DFT results

tetragonal GeO<sub>2</sub>, Ge-site Hg (HgGe), charge -1, spin 1/2, about D2h symmetry, nucleus: Ge with 6 O at 1.83 to 1.94 Å, 2.93 Å from the atom with the most spin, mean of 2 alike by DD-PBE0 on HSE06 geometries (remark: the isotropic part lacks core polarization) → isotropic component of the germanium-73 hyperfine tensor 9.20 MHz, uniaxial part (A∥ − A<sub>iso</sub>)/2 of the Ge-73 hyperfine tensor -0.17 MHz
Ge, N–Si complex (NGe–SiGe), at the measured lattice, charge 0, spin 1/2, about Cs symmetry, nucleus: Ge with 4 Ge at 2.45 Å, 4.0 Å from the atom with the most spin, mean of 2 alike by r2SCAN on HSE06 geometries (remark: the isotropic part lacks core polarization) → isotropic component of the germanium-73 hyperfine tensor -13.3 MHz, uniaxial part (A∥ − A<sub>iso</sub>)/2 of the Ge-73 hyperfine tensor -2.09 MHz
zinc-blende Si<sub>0.5</sub>Ge<sub>0.5</sub> (F-43m, cubic), Si-site Ni (NiSi), an ordered alloy, charge -1, spin 1/2, about Cs symmetry, nucleus: Ge with 1 Ni at 2.35 Å and 3 Si at 2.39 to 2.44 Å, 2.35 Å from the atom with the most spin, mean of 2 alike by HSE06 (remark: not the lowest state that a search found; not HSE06's ground state; the isotropic part lacks core polarization) → isotropic component of the germanium-73 hyperfine tensor -47.2 MHz, uniaxial part (A∥ − A<sub>iso</sub>)/2 of the Ge-73 hyperfine tensor -0.81 MHz